Simulation summary

At the HSE06 level, BaSrAgP [F-43m] shows an atomic volume of 29 Å³ per atom.
According to r²SCAN, alpha-yttrium pyrosilicate [P-1] (+0.5% axial strain in the [001] direction) has an ε(0) of 13.
At the r²SCAN+D3(BJ) level, Hf2Ti2SnS10 [C2/m] shows an atomic volume of 21 Å³ per atom.
At the r²SCAN+rVV10 level, carbon disulfide [P42/mnm] (remark: doubtful) shows an average electron effective mass of 1.14 m_0.
According to r²SCAN+D3(BJ)-ATM+SOC, Zr3Nb3Ir2 [Pmm2] has a ΔEf of -0.5 eV per atom.
At the HSE06 level, BiInF6 [P3] (remark: doubtful: it relaxed to a cell whose proportions differ from the given one's by over 8%) shows an energy relative to the R-3 ordering of 3.701 meV per atom.
At the HSE06 level, Ba2CoPtN [P4/mmm] (P = 2 GPa) shows an electronic DOS in a window of about ±0.4 eV centered on the Fermi energy of 0.087 states/eV per atom and a largest local spin magnetic moment μ_spin of 1.729 μ_B.
According to r²SCAN+SOC, Zr3Mo13 [Amm2] (remark: doubtful: it includes the strain energy of another functional's geometry) has a ΔEf of 0.0 eV per atom.
According to r²SCAN, BiPSe3 [P21/m] has a ρ of 6.030 g cm⁻³, an average nearest-neighbour interatomic distance of 2.545 Å, a cell length a of 6.125 Å, a unit cell dimension b of 3.874 Å, a lattice parameter c of 11.15 Å and a β (conventional cell) of 96.75 °.
According to r²SCAN+D3(BJ), C4Cl4S3 [P-1] (at 1.5 GPa) has a computed smallest direct gap of 1.953 eV.
At the vdW-DF2 level, AlBNP [C2/m] (P = 15 GPa) shows an atomic volume of 12 Å³ per atom.
At the PBEsol level, Ta4RhFe3 [P4/mmm] shows a K0 of 240 GPa.